Simulation summary

Compound, Symmetry, Case, Method, Remark, Pressure derivative of the (-1/-3) level position above the valence-band maximum [meV/GPa], Rate of change with pressure of EC − ET for the (-1/-3) level [meV/GPa]
hexagonal La₂O₃, #164, "pair made of Al replacing La and Ge replacing La, most stable geometry for each charge state", r²SCAN, depends on the cell's size; its two charges lie on unlike sites or axes; not checked against measurements, 55, -53